crystal & system & theory & remark & result \\
\hline
substitutional Rh on one Si site 4.4 Å below the Si-terminated C54-TiSi2(111) surface & lattice constants ordered a < b < c & rev-vdW-DF2 & this method missed its lab check on pure metals; the clean surface is partly reconstructed & substitution energy (Rh taken from solid Rh, Si returned to solid Si) 0.52 eV \\
asymmetric 48.9° grain boundary (1 -4 0)/(-10 -2 7) (Σ51) in fcc Al & - & r2SCAN & not checked against measurements & grain boundary energy 0.68 J/m² \\